Calculated properties

Task: estimate the r²SCAN+rVV10 result for Rb₆LuS₄ (P6₃mc).
Answer: rubidium 4p occupation number per atom 6.0, occupied Rb 4p band centre relative to E_F -13.72 eV, lutetium 5d occupation number per atom 2.1, lutetium 4f occupation number per atom 14, occupied Lu 4f band centre relative to E_F -6.06 eV and sulfur 3p occupation number per atom 5.1

Q: What does r²SCAN+rVV10 give for C14H12O6S3 (C2/c)?
A: The carbon 2p occupation number per atom is 2.6, the VBM-referenced center of mass of the occupied C 2p partial DOS is -5.26 eV, the hydrogen 1s occupation number per atom is 0.7, the VBM-referenced center of mass of the occupied H 1s partial DOS is -5.39 eV, the oxygen 2p occupation number per atom is 4.5 and the VBM-referenced center of mass of the occupied O 2p partial DOS is -4.08 eV.